Relaxed structures from a DFT study of these cases:
- bulk polar (Pca21) ZrO2; stress-free
- bulk bcc Cr; stress-free
- a shorted capacitor of polar (Pca21) ZrO2 (111) between Cr(111) electrodes; 6 cation planes thick, bcc Cr strained to fit the film, abrupt single-domain model

They can include metastable forms, forms that only their symmetry keeps from distorting, and reference structures, such as a clean host or a free molecule. Many lattices were held, and may come from another functional. Learned potentials proposed many of the starting structures, and made any amorphous part.

A periodic stack of film and electrode (30 Cr, 48 O and 24 Zr atoms), relaxed in r2SCAN+rVV10 with its third lattice vector free:
102
Lattice="-3.5037 6.2559 0 -7.3049 0 0 -3.6431 0.2677 26.2748" pbc="T T T"
Zr -5.227 3.154 0.01
Zr -4.001 0.035 0.062
Zr -8.951 3.218 0.106
O -3.443 1.976 0.513
O -7.062 3.079 0.941
O -9.126 5.332 0.941
O -0.722 0.448 1.669
O -4.644 3.763 1.978
O -6.921 6.248 2.149
O -9.201 3.207 2.277
O -5.56 1.182 2.731
Zr -3.579 2.05 2.813
Zr -7.362 2.11 2.907
Zr -8.761 5.277 3.015
Zr -5.233 5.364 3.105
O -7.022 4.112 3.522
O -1.774 1.213 3.844
O -10.575 5.13 3.902
O -4.164 2.55 4.672
O -8.149 5.879 4.962
O -6.905 2.118 5.085
O -5.409 5.347 5.241
O -9.06 3.308 5.704
Zr -7.092 4.156 5.777
Zr -3.563 4.237 5.882
Zr -1.451 1.168 5.961
Zr -5.228 1.238 6.066
O -10.531 6.246 6.475
O -5.285 3.345 6.801
O -3.26 1.008 6.868
O -7.674 4.681 7.644
O -8.136 1.766 7.908
O -10.407 4.245 8.04
O -5.405 1.217 8.201
O -5.258 5.444 8.645
Zr -10.6 6.286 8.733
Zr -3.565 0.106 8.846
Zr -4.951 3.301 8.913
Zr -8.729 3.374 9.031
O -3.219 2.119 9.441
O -6.757 3.143 9.833
O -8.797 5.473 9.778
O -7.695 0.582 10.589
O -4.308 3.934 10.814
O -6.597 6.364 11.001
O -8.895 3.357 11.168
O -5.258 1.308 11.564
Zr -3.301 2.168 11.673
Zr -7.064 2.233 11.783
Zr -8.437 5.439 11.892
Zr -4.897 5.497 11.994
O -6.675 4.252 12.406
O -8.817 1.364 12.735
O -10.246 5.324 12.769
O -4.081 2.852 13.406
O -7.729 6.144 13.822
O -6.585 2.188 13.972
O -5.048 5.517 14.176
O -8.653 3.592 14.369
Zr -6.775 4.36 14.593
Zr -10.552 4.193 14.706
Zr -8.298 1.29 14.804
Zr -4.934 1.374 15.034
O -10.103 6.216 15.305
O -10.227 1.865 15.413
O -5.064 3.497 15.863
Cr -10.015 5.949 17.137
Cr -10.066 1.475 17.21
Cr -6.547 3.597 17.219
Cr -11.383 3.718 17.693
Cr -7.743 1.588 17.845
Cr -7.615 5.733 17.782
Cr -9.008 3.699 18.435
Cr -12.456 5.714 18.504
Cr -5.257 1.553 18.551
Cr -6.42 3.633 19.319
Cr -10.194 1.582 19.363
Cr -10.078 5.726 19.354
Cr -11.344 3.658 20.104
Cr -7.619 5.715 20.098
Cr -7.729 1.57 20.156
Cr -8.892 3.632 20.805
Cr -5.32 1.509 20.934
Cr -12.517 5.759 20.911
Cr -10.192 1.54 21.693
Cr -6.486 3.648 21.681
Cr -10.044 5.735 21.722
Cr -11.449 3.61 22.379
Cr -7.703 1.455 22.56
Cr -7.585 5.788 22.557
Cr -9.045 3.557 23.077
Cr -12.392 5.756 23.241
Cr -5.288 1.549 23.325
Cr -6.968 4.001 23.79
Cr -10.212 1.768 23.926
Cr -10.034 5.351 23.985
O -11.734 5.024 25
O -4.604 1.883 25.17
O -7.037 4.41 25.629
O -9.382 1.448 25.741
O -9.325 5.585 25.933
Zr -7.292 6.405 26.094
